Computed values

- Y₃Co (Pnma), (100)-oriented surface, 3.4-Å-thick slab: HSE06 density of states within about 0.2 eV of the Fermi energy 0.723 states/eV per atom
- ordered Hf₀.₅Ti₀.₅TaSe₄ (Cm), 2D sheet, 2L: mBEEF density of states within about 0.2 eV of the Fermi energy 0.432 states/eV per atom